Simulation summary

Task: estimate the r2SCAN result for a Ge dangling bond (backed by three Ge) near the interface of GeO2 on Ge(001) (model 2) (0.0 Å into the Ge from interface 2) (remark: one site in one model; shallow levels aren't counted).
Answer: single stable charge state over the full range of E$_{F}$ in the Ge gap -1 e

Q: What does r2SCAN give for Ge dangling bond back-bonded to two Ge and one O near the Al$_{2}$O$_{3}$/Ge(001) interface (bottom interface Ge(001)/Al$_{2}$O$_{3}$, no. 2, 0.2 Å on the Ge side) (remark: one site in one model; shallow levels aren't counted)?
A: The single stable charge state over the full range of E$_{F}$ in the Ge gap is -1 e.

Task: estimate the HSE06 result for a triply Ge-backbonded Ge dangling-bond defect with additional H close to where HfO$_{2}$ meets the (001) face of germanium (bottom interface Ge(001)/HfO$_{2}$, no. 2, 0.6 Å on the Ge side) (remark: one site in one model; shallow levels aren't counted; a lower structure may be missing).
Answer: single stable charge state over the full range of E$_{F}$ in the Ge gap 0.00 e